Simulation summary

gaseous MgCp(vinyl), name: (cyclopentadienyl)(vinyl)magnesium by ωB97M-V//ωB97X-D3(BJ) (remark: the ion is at best metastable) => Mg 3s share of the extra electron's orbital in the relaxed anion 46 %, C 2p share of the extra electron's orbital in the relaxed anion 7 %, C 2s share of the extra electron's orbital in the relaxed anion 6 %, share of the extra electron's orbital in the relaxed anion that lies outside the free atoms' occupied shells 40 %, root-mean-square radius of the extra electron's orbital in the relaxed anion 3.1 Å